rev-vdW-DF2//r2SCAN+rVV10 gives SiH$_{2}$Cl$_{2}$ on 4H-SiC(000$\bar{1}$) terminated by one H atom per surface C atom (adsorbed as the whole molecule, 1.02 per square nanometre) (remark: not checked against measurements) an adsorption energy (negative if bound) of -0.28 eV.

HSE06-D3(BJ)//r2SCAN+rVV10 predicts that the reaction Cr(hfac)* + F* + Hhfac(g) → Cr(hfac)2* + HF(g) at a top Cr atom (originally bonded to 5 F) on CrF$_{3}$(01$\bar{1}$2) at its fivefold site (1.27 nm² slab cell) (remark: not checked against measurements; a state may be metastable) has a reaction energy of the ligand's uptake of 0.85 eV.

r2SCAN on PBEsol geometries gives the amorphous phase of Ru$_{36}$Ta$_{24}$C$_{40}$ (rapidly cooled from the liquid state) (remark: some light atoms bonded to each other; a learned potential made the glass) a rough share of the projected density of states at the Fermi level (on Ru) of 66 %, a rough share of the projected density of states at the Fermi level (on Ta) of 26 % and a rough share of the projected density of states at the Fermi level (on C) of 8 %.

r2SCAN with semicore states predicts that the 48 Zn atoms in amorphous Ga-Zn oxide (Ga:Zn = 1:2) (defect-free, quenched sample 7) (remark: such values missed their lab check; a learned potential made the glass) has a mean size of the quadrupole coupling C_Q of ⁶⁷Zn (over all) of 24.7 MHz and a mean size of the quadrupole coupling C_Q of ⁶⁷Zn (over the 45 bonded to 4 O) of 23.7 MHz.

r2SCAN+rVV10 predicts that the reaction H2O(g) → O(surface) + H2(g) on initially bare Pd(111), after adsorbing 11.4 O per nm² (0.79 nm² cell) (remark: this method missed its lab check; a rebuilt layer, which a real surface needn't reach; its electronic state is in doubt; r2SCAN+rVV10's magnetism here may be an artefact) has a mean reaction energy (from zero up to this coverage) of 1.50 eV.

HSE06 gives N on O's site in monoclinic ZrO2 [P21/c] (on the O site with 3 Zr neighbours at a mean 2.09 Å, net spin 1 μB at charge +2 and 0 μB at charge +1, in a metastable form at charge +1) (remark: it has rearranged away from the named sites; one charge is never the lowest (negative U)) a transition level above valence band (+2/+1) of 2.19 eV and a transition level below conduction band (+2/+1) of 3.10 eV.

PBEsol on r2SCAN+rVV10 geometries gives a zero-bias MIM junction of FE ZrO$_{2}$(111) (Pca2_1) with Ru(0001) on both sides (6 cation planes thick, hcp Ru strained to fit the film, abrupt single-domain model, polarization counted from cubic fluorite, with 1 O added for each outermost cation at its top interface, polarized toward the top interface) (remark: not checked against measurements; includes any change in the interface's reconstruction) an energy change from the stoichiometric interface (relative to O2 at 0 K, uncorrected) of -2.53 eV per O added.

ωB97X-D3(BJ) predicts that the product complex of the gas-phase ligand exchange VOCl3 + Al(N(CH3)2)3 → VO(N(CH3)2)Cl2 + Al(N(CH3)2)2Cl (singlet spin state) has an entropy at 298 K and 1 bar relative to the separated reactants of -216.3 J/(mol K), a V-N distance (additional bond between the two reactants) of 2.07 Å, a V-N Mayer bond order (additional bond between the two reactants) of 0.68 and a total Hirshfeld charge on the first reactant's atoms of -0.31 e.

LAK on r2SCAN geometries gives an O atom (bonded to 4 In at 2.17 to 2.26 Å) in amorphous In-Ga oxide (In:Ga = 2:1) (defect-free, quenched sample 7) (remark: such values missed their lab check; a learned potential made the glass) a quadrupole coupling C_Q of ¹⁷O of -2.77 MHz.

transition-state theory on RPBE with r2SCAN+rVV10's prefactor gives a single tin adatom at the B-type step edge, with its triangular microfacet, on iridium (111) (remark: the same calculation in r2SCAN+rVV10 missed its lab check on barriers) a rate per path of hopping on the terrace (25 °C) of 1.3e+10 s⁻¹ and a rate per path of hopping on the terrace (100 °C) of 3.4e+10 s⁻¹.

HSE06 on r2SCAN geometries gives an O atom (bonded to 3 Ga; to 2 Ga and 1 Zn without the defect; 3.33 Å from the defect) at an O vacancy with two H 2.7 and 4.2 Å away (charge +2; as one H on metal and a hydroxyl; the missing O was bonded to 3 Ga; the metals nearest to the vacant site are Ga at 2.0 Å, Ga at 2.1 Å, Ga at 2.4 Å, Ga at 2.8 Å and Ga at 3.4 Å) in amorphous gallium zinc oxide with an atomic Ga:Zn ratio of 5:1 (remark: such values missed their lab check; a learned potential made the glass) a quadrupole coupling C_Q of ¹⁷O of 5.37 MHz.

PBE0-D3(BJ)/SMD//B3LYP-D4 predicts that the aqueous-phase Si-O bond breaking of the silylated oxide or low-k film cluster model Si(CH$_{2}$Cl)(CH$_{3}$)$_{2}$-OSiH$_{3}$ by H$_{3}$PO$_{4}$ (with 3 extra water molecules treated explicitly, 1 mol L⁻¹ etchant, direct pathway involving no adduct) (remark: this method missed its lab check) has a Gibbs energy of the reactant complex relative to the separated reactants (25 °C) of 26.3 kJ/mol, a Gibbs energy of the transition state relative to the separated reactants (Si-O forms, Si-O breaks and 3 H transfers, 25 °C) of 103.1 kJ/mol and a Gibbs energy of the product complex relative to the separated reactants (25 °C) of 11.0 kJ/mol.

transition-state theory on r2SCAN+rVV10 gives the Au monomer at an A step (square microfacet) on Mg(0001) (remark: this method missed its lab check on barriers; the adatom is metastable, as it's lower once it enters or rearranges the surface; the prefactor is assumed, and may be tenfold off; only a scale, as the barrier is under 3 kT) a rate per path of descending the step by exchange (25 °C) of 5.4e+11 s⁻¹, a rate per path of descending the step by exchange (100 °C) of 5.9e+11 s⁻¹, a rate per path of descending the step by exchange (250 °C) of 6.5e+11 s⁻¹ and a rate per path of descending the step by exchange (400 °C) of 6.9e+11 s⁻¹.

r²SCAN gives a Ga atom (bonded to 4 O; 3.60 Å from the defect) at interstitial H (charge -1; as H on metal; nearest metals Ga at 1.6 Å, Ga at 2.5 Å, Ga at 3.0 Å, Ga at 3.2 Å and Ga at 3.3 Å) in Ga$_{2}$O$_{3}$ in the amorphous phase (remark: not checked against measurements; a learned potential made the glass; usually not the lowest form at this charge; includes a lasting rearrangement of the glass; without the cell's charged background, about 0.2 eV higher per unit of positive charge; with the core hole its sign may differ) an initial-state Ga 1s binding-energy shift (relative to its element's mean in the defect-free film) of 0.15 eV and an initial-state Ga 1s binding-energy shift (relative to the same atom without the defect) of 0.02 eV.

B3LYP-D4/C-PCM predicts that NH$_{3}$-mediated Si–N bond cleavage in the Si(OH)$_{3}$-NH$_{2}$ cluster model of SiN_x in water (associative pathway, 3 additional explicit waters, etchant concentration 1 mol/L) (remark: this method missed its lab check; ωB97M-V's Si-N barriers are far below those from measured etch rates) has a Gibbs energy rise at 25 °C (between the two points that set ωB97M-V's barrier) of 45.8 kJ/mol.

r2SCAN+rVV10 gives the etch step *YF2 + *O + HF(g) + HF(g) → *YF2-F + *O-H + HF(g) (HF splitting its H-F bond over YF2 and O, with a second HF as the proton's relay) on fluorinated (111) surface of bixbyite Y$_{2}$O$_{3}$ (9.3 F per nm²) (initial Y coordination: O at 2.20, O at 2.22, O at 2.28, O at 2.33, F at 2.29, F at 2.38 Å, lateral cell area 1.94 nm²) (remark: not checked against measurements; the surface has many forms, and lower ones may exist) a co-adsorption energy of both molecules before reaction (negative if bound) of -1.36 eV, a reaction energy (from the separated reactants to the separated products) of -1.62 eV, a reaction energy (from the separated reactants to the adsorbed products, before desorption) of -2.45 eV and a desorption energy of the gaseous product of 0.82 eV.

HSE06+D3(BJ) gives an O vacancy with 2 N in place of 2 O beside it near the interface of amorphous Al2O3 on monolayer MoS2 (1.5 angstroms inside the Al$_{2}$O$_{3}$ (amorphous) from interface 1) (remark: one site in one model; a metastable level; includes a wider rearrangement of the stack; this method missed its lab check) a transition level above valence band of monolayer MoS2 (+2/+1) of 0.45 eV.

B3LYP-D4/C-PCM predicts that the first transition state for Si–O bond cleavage in Si(OH)$_{3}$-OSi(OH)$_{3}$ (SiO$_{2}$ cluster model) by H$_{3}$PO$_{4}$ in water (6 further explicit waters, etchant at 1 mol/L, associative path; at this point: Si-O forms) has a Si-O distance (bond to the leaving group) of 1.631 Å, a magnitude of the imaginary frequency of 149 cm-1, a Si-O distance (forming bond) of 2.289 Å and an angle between the forming bond and the bond to the leaving group of 81 degrees.

r²SCAN gives an Ir interstitial defect in α-Al$_{2}$O$_{3}$ [R$\bar{3}$c] (lowest-energy configuration for each charge state) (remark: the same atoms are lower as another defect; not checked against measurements) a relaxation volume (charge +3, Fermi level at the valence band top) of 20.4 Å³, a relaxation volume (charge +3, Fermi level at the conduction band bottom) of 44.3 Å³, a slope of the formation energy with tensile biaxial strain in the (001) plane (charge +3, Fermi level at the valence band top) of -46 meV/% and a slope of the formation energy with tensile strain under uniaxial stress along [100] (charge +3, Fermi level at the valence band top) of -16 meV/%.

PBE0-D3(BJ)//ωB97X-D3(BJ) predicts that the gas-phase reaction CoCp2 + Si(NH2)4 → Co(NH2)Cp + Si(NH2)3(cyclo[CHCHCHCHCH]) (second reactant: a molecular model of an amino group; surface modeled: silicon nitride) (remark: not checked against measurements) has a reaction enthalpy at 298 K of 161.0 kJ/mol.

PBEsol on HSE06 geometries predicts that the complex formed by an O-site vacancy and an Al atom occupying a Ge lattice site in tetragonal GeO$_{2}$ (charge 0, spin 1/2, about C2v symmetry, nucleus: Al with 5 O at 1.77 to 1.86 Å, part of the defect, 3.72 Å from the atom with the most spin) (remark: this charge is never the stable one; the isotropic part lacks core polarization) has an isotropic ²⁷Al hyperfine coupling a of 5.74 MHz and an axial ²⁷Al hyperfine coupling b (A∥ = a + 2b) of 1.19 MHz.

PBEsol on rescaled r2SCAN geometries predicts that $\mathrm{Br_{i}}$ diffusion in CoAl [Pm$\bar{3}$m] (remark: not checked against measurements; run without spin, though r2SCAN would give the crystal moments; the small cell strains the interstitial, raising its energy; the small cell strains the saddle, raising its energy) has a migration barrier for diffusion in three dimensions (without zero-point energy) of 0.49 eV and a migration barrier for diffusion in three dimensions (with zero-point energy from r2SCAN) of 0.48 eV.

PBEsol gives polar orthorhombic (Pca21) HfO$_{2}$ with La on 12.5% of the cation sites and compensating vacancies on 3.12% of the O sites (in-plane cell vectors of the polar phase's (111) plane scaled by 0% biaxial strain, own orientation of lowest energy, one special quasi-random Hf$_{28}$La$_{4}$O$_{62}$ cell) (remark: not checked against measurements) an energy relative to the polar Pca21 film of -0.1 meV per formula unit.

r²SCAN gives an In atom (bonded to 5 O; 3.23 Å from the defect) at interstitial H (charge -1; as a hydroxyl; nearest metals In at 2.6 Å, In at 2.7 Å, Ga at 2.7 Å, In at 2.8 Å and In at 3.0 Å) in amorphous mixed oxide of indium, gallium and zinc in the atomic proportions 2:1:2 (remark: not checked against measurements; a learned potential made the glass; it may ionize in a larger cell; metals trap two of the electrons, and in HSE06 such forms are almost never as stable as charge +1; includes a lasting rearrangement of the glass; without the cell's charged background, about 0.2 eV higher per unit of positive charge; with the core hole its sign may differ) an initial-state In 1s binding-energy shift (relative to its element's mean in the defect-free film) of 0.16 eV and an initial-state In 1s binding-energy shift (relative to the same atom without the defect) of 0.31 eV.